Calculated properties

Si (001) (2×1 phase, H-capped elsewhere), band of the umbrella of GeH3 bonded to Ge (one mode per cell) at the reacting site after the step GeH4(g) → GeH3* + H* (at the two atoms of one dimer (bare Ge and bare Ge)), 2.4 nm² surface cell / DFT-PBEsol (remark: not checked against measurements; the product may have lower forms; rough, from few k-points) / infrared intensity (per cell, summed over both in-plane directions) 170 km/mol
β-Si3N4(0001) with 6.0 NH2 and 6.0 NH per nm², band of the bend of NH bonded to two Si (mixed with the antisymmetric Si-N stretch of NH bonded to two Si; the higher in wavenumber of 2 such; one mode per cell) at the reacting site after the step N-H* + MoF6 → N-MoF5* + HF, 1.5 nm² cell / r2SCAN+rVV10 (remark: not checked against measurements; the product may have lower forms) / infrared intensity (per cell, field normal to the surface) 16 km/mol
OH-terminated amorphous SiO2 (4.1 OH nm⁻²), band of the symmetric C-H stretch of CH2 bonded to C and N (mixed with the symmetric C-H stretch of CH3 bonded to N; 2 modes per cell) at the reacting site before the step O-H* + O-Hf(NEtMe)3* → (O)2Hf(NEtMe)2* + HNEtMe (earlier: Hf(NEtMe)4 binds at O-H and loses NEtMe as HNEtMe), 1.5 nm² surface cell / rev-vdW-DF2 (remark: not checked against measurements; one small patch, and a learned potential made the glass) / infrared intensity (per cell, field normal to the surface) 62 km/mol
H-covered In0.5Ga0.5P(001)-2×2, band of the wag of PH2 bonded to P (one mode per cell) at the reacting site after the step PH3(g) + H* → PH2* + H2(g) (at a surface P atom; with one H on each dimer), 1.3 nm² surface cell / DFT-PBEsol (remark: not checked against measurements; the product may have lower forms; rough, from few k-points) / infrared intensity (per cell, summed over both in-plane directions) 1.8 km/mol